Crystal  System  Functional  Remark  Result
amorphous In-Zn-O with In:Zn = 1:3  Zn atom (bonded to 4 O at 1.92 to 2.04 Å) (the higher in coupling of 2 such), pristine, quenched model 7  r2SCAN with semicore states  such values missed their lab check; a learned potential made the glass  quadrupole coupling C_Q of ⁶⁷Zn -19.7 MHz
amorphous Ga-Zn-O with Ga:Zn = 1:2  Zn atom (bonded to 4 O; 3.54 Å from the defect) at interstitial H (charge -1; as H on metal; nearest metals Zn at 1.6 Å, Zn at 1.6 Å, Ga at 3.0 Å, Zn at 3.5 Å and Zn at 3.6 Å)  HSE06 on r2SCAN geometries  such values missed their lab check; a learned potential made the glass; usually not the lowest form at this charge; includes a lasting rearrangement of the glass; the sign means little, as η is near 1  quadrupole coupling C_Q of ⁶⁷Zn -17.3 MHz
amorphous Ga-Zn-O with Ga:Zn = 1:5  Zn atom (bonded to 4 O; 3.29 Å from the defect) at an O vacancy holding one H (charge -1; as H on metal; the missing O was bonded to 1 Ga and 2 Zn; nearest metals Ga at 1.5 Å, Zn at 1.5 Å, Zn at 1.9 Å, Zn at 3.1 Å and Zn at 3.2 Å)  LAK on r2SCAN geometries  such values missed their lab check; a learned potential made the glass; it may ionize in a larger cell; metals trap two of the electrons, and in HSE06 such forms are almost never as stable as charge +1  quadrupole coupling C_Q of ⁶⁷Zn -22.4 MHz
amorphous In-Zn-O with In:Zn = 1:2  Zn atom (bonded to 4 O; 2.45 Å from the defect) at interstitial H (charge -1; as a hydroxyl; nearest metals Zn at 2.5 Å, Zn at 2.6 Å, Zn at 2.6 Å, In at 2.7 Å and In at 2.7 Å)  r²SCAN  such values missed their lab check; a learned potential made the glass; it may ionize in a larger cell; metals trap two of the electrons, and in HSE06 such forms are almost never as stable as charge +1; includes a lasting rearrangement of the glass  quadrupole coupling C_Q of ⁶⁷Zn 19.8 MHz; field-gradient asymmetry η 0.62
amorphous Ga-Zn-O with Ga:Zn = 1:1  Zn atom (neighbours O at 1.97, 2.07, 2.08 and 2.22 Å; H at 1.65 Å; nearest metal Zn at 2.97 Å; 1.65 Å from the defect) at interstitial H (charge -1; as H on metal; nearest metals Zn at 1.7 Å, Zn at 1.8 Å, Ga at 3.0 Å, Ga at 3.1 Å and Ga at 3.1 Å)  HSE06 on r2SCAN geometries  such values missed their lab check; a learned potential made the glass; usually not the lowest form at this charge  quadrupole coupling C_Q of ⁶⁷Zn -25.3 MHz; field-gradient asymmetry η 0.65
In-Ga-Zn oxide (amorphous, 2:1:3 metal atomic ratio)  Zn atom (bonded to 3 O; to 4 O without the defect; 2.60 Å from the defect) at interstitial H (charge +1; as a hydroxyl; nearest metals In at 2.5 Å, Zn at 2.6 Å, In at 2.6 Å, Zn at 2.7 Å and Zn at 2.8 Å)  LAK on r2SCAN geometries  such values missed their lab check; a learned potential made the glass  quadrupole coupling C_Q of ⁶⁷Zn 49.6 MHz
In-Ga-Zn oxide (amorphous, 1:1:4 metal atomic ratio)  Zn atom (bonded to 4 O; 3.47 Å from the defect) (the higher in coupling of 2 such) at an O vacancy (charge 0; the missing O was bonded to 2 Ga and 2 Zn; nearest metals Ga at 1.5 Å, Ga at 1.6 Å, Zn at 2.5 Å, Zn at 2.8 Å and Zn at 3.3 Å)  r²SCAN  such values missed their lab check; a learned potential made the glass; includes a lasting rearrangement of the glass  quadrupole coupling C_Q of ⁶⁷Zn 12.1 MHz; field-gradient asymmetry η 0.60
amorphous Ga-Zn-O with Ga:Zn = 2:1  Zn atom (bonded to 4 O; 3.59 Å from the defect) at interstitial H (charge +1; as a hydroxyl; nearest metals Ga at 2.3 Å, Zn at 2.6 Å, Zn at 2.6 Å, Ga at 3.0 Å and Zn at 3.3 Å)  HSE06 on r2SCAN geometries  such values missed their lab check; a learned potential made the glass  quadrupole coupling C_Q of ⁶⁷Zn -31.2 MHz
In-Ga-Zn oxide (amorphous, 1:3:6 metal atomic ratio)  Zn atom (bonded to 4 O; 2.57 Å from the defect) at interstitial H (charge +1; as a hydroxyl; nearest metals Ga at 2.4 Å, Zn at 2.6 Å, Zn at 2.6 Å, Ga at 2.8 Å and Zn at 3.1 Å)  HSE06 on r2SCAN geometries  such values missed their lab check; a learned potential made the glass  quadrupole coupling C_Q of ⁶⁷Zn 22.6 MHz
In-Ga-Zn oxide (amorphous, 2:1:2 metal atomic ratio)  Zn atom (bonded to 4 O; to 5 O without the defect; 3.47 Å from the defect) at interstitial H (charge -1; as H on metal; nearest metals Ga at 1.6 Å, Ga at 1.9 Å, Zn at 3.1 Å, In at 3.1 Å and Ga at 3.4 Å)  HSE06 on r2SCAN geometries  such values missed their lab check; a learned potential made the glass; usually not the lowest form at this charge; includes a lasting rearrangement of the glass  quadrupole coupling C_Q of ⁶⁷Zn 24.0 MHz
amorphous In-Zn-O with In:Zn = 1:5  Zn atom (bonded to 5 O; 3.86 Å from the defect) at an O vacancy holding one H (charge +1; as H on metal; the missing O was bonded to 4 Zn; nearest metals Zn at 1.9 Å, Zn at 2.0 Å, Zn at 2.1 Å, Zn at 2.1 Å and Zn at 3.5 Å)  LAK on r2SCAN geometries  such values missed their lab check; a learned potential made the glass  quadrupole coupling C_Q of ⁶⁷Zn 10.6 MHz